Computed values

compound & system & method & remark & total formation energy of the relaxed residual defects [eV] \\
\hline
As$_2$GaIn & recoil event initiated on the arsenic sublattice, CuAu-ordered zinc blende, struck atom bonded to 2 Ga and 2 In, 144-atom supercell at 0 K, kick along [1 -0.03 0.14], 47° off the nearest bond, aimed 1.8 Å wide of the Ga atom 4.5 Å ahead, single trajectory following a 11.9 eV recoil & r2SCAN meta-GGA & not checked against measurements & 5.54 \\